First-principles data

Q: What does PBEsol give for a neutral Ge-on-Si antisite (site 2 of 4) in HfGeSi4N8 (Pm) (42-atom cell)?
A: The average outward breathing displacement of the defect's nearest neighbours is 0.086 Å and the largest host-atom relaxation distance is 0.114 Å.

Task: estimate the PBEsol result for a neutral Ta-on-Zn antisite (Ta$_{Zn}$) (site 1 of 2) in Ta$_2$Zn$_3$O$_8$ (C2/c) (supercell size: 26 atoms).
Answer: average outward breathing displacement of the defect's nearest neighbours -0.062 Å and largest host-atom relaxation distance 0.297 Å

Task: estimate the PBEsol result for a neutral Ti vacancy (V$_{Ti}$) (site 2 of 2) in Ti$_3$CN$_2$ (Immm) (supercell size: 30 atoms).
Answer: average outward breathing displacement of the defect's nearest neighbours 0.069 Å and largest host-atom relaxation distance 0.084 Å

Task: estimate the PBEsol result for a neutral C-on-Ti antisite (C$_{Ti}$) in TiSiC$_2$ (R3m) (supercell size: 64 atoms).
Answer: average outward breathing displacement of the defect's nearest neighbours -0.359 Å and largest host-atom relaxation distance 0.361 Å

Task: estimate the r2SCAN result for a neutral Se vacancy (V$_{Se}$) in HgCdSeTe (Pmm2) (supercell size: 32 atoms).
Answer: average outward breathing displacement of the defect's nearest neighbours -0.074 Å and largest host-atom relaxation distance 0.895 Å

Task: estimate the PBE result for a neutral N vacancy (V$_{N}$) (site 2 of 4) in alpha-Si$_3$N$_4$ (supercell size: 28 atoms).
Answer: average outward breathing displacement of the defect's nearest neighbours -0.066 Å and largest host-atom relaxation distance 0.073 Å

Q: What does PBEsol give for a neutral Ca vacancy in rock-salt CaS (Fm-3m) (32-atom cell)?
A: The average outward breathing displacement of the defect's nearest neighbours is 0.075 Å and the largest host-atom relaxation distance is 0.075 Å.

Task: estimate the PBEsol result for a neutral P vacancy (next to 4 Ta and 2 W) in TaWMoP3 (Amm2) (30-atom cell).
Answer: average outward breathing displacement of the defect's nearest neighbours -0.013 Å and largest host-atom relaxation distance 0.074 Å